Computed values

Compound & Symmetry & Case & Theory & Result \\
\hline
cubic Fe$_{13}$Si$_3$ & Pm$\bar{3}$m & (110) face & RPBE & ΔE_H (RPBE) -0.72 eV; ΔE_S (RPBE) -2.31 eV; RPBE adsorption energy difference E$_{ads}$(H) − E$_{ads}$(S) 1.58 eV \\
tetragonal HfGeSe & P4/nmm & (001) face & RPBE & ΔE_H (RPBE) 0.65 eV \\
orthorhombic BaLaSi$_2$ & Cmcm & (010) face & RPBE & ΔE_H (RPBE) -0.35 eV; RPBE-calculated adsorption energy E$_{ads}$ for NH -0.20 eV; H adsorption energy minus NH adsorption energy (RPBE) -0.15 eV \\
orthorhombic HoPtSi & Pnma & (101) face & RPBE & ΔE_H (RPBE) -0.42 eV; ΔE_S (RPBE) -1.96 eV; RPBE adsorption energy difference E$_{ads}$(H) − E$_{ads}$(S) 1.54 eV \\
FeGa & P4/mmm & (101) surface, slab: large & RPBE & ΔE_H (RPBE) -0.17 eV; ΔE_Cl (RPBE) -0.63 eV; RPBE adsorption energy difference E$_{ads}$(H) − E$_{ads}$(Cl) 0.46 eV \\
tetragonal Al$_4$Sb$_3$As & I$\bar{4}$2m & (102) face & RPBE & ΔE_H (RPBE) 0.80 eV \\
L12 CoNi$_3$ & Pm$\bar{3}$m & (111) face & RPBE & ΔE_H (RPBE) -0.35 eV; ΔE_S (RPBE) -1.57 eV; RPBE adsorption energy difference E$_{ads}$(H) − E$_{ads}$(S) 1.22 eV \\
tetragonal Ti$_2$Ag & I4/mmm & (001) face & RPBE & ΔE_H (RPBE) -0.64 eV; ΔE_S (RPBE) -3.57 eV; RPBE adsorption energy difference E$_{ads}$(H) − E$_{ads}$(S) 2.93 eV \\